Calculated properties

[r²SCAN+rVV10] MgSb2O6 (P42/mnm): magnetic moment = 0.00 μB/atom
[HSE06 hybrid DFT] rubidium cadmium chloride (Pnma, no. 62): calculated smallest direct gap = 3.64 eV, calculated electronic band gap Eg with SOC included = 3.63 eV
[r2SCAN meta-GGA] Mg9W12(OH)2S24Br16 (C2): atomic volume = 22.3 Å3/atom
[r²SCAN+U] CoSbO4 (P-421m, no. 113): density ρ = 6.24 g/cm³, energy above the convex hull of competing phases = 63 meV/atom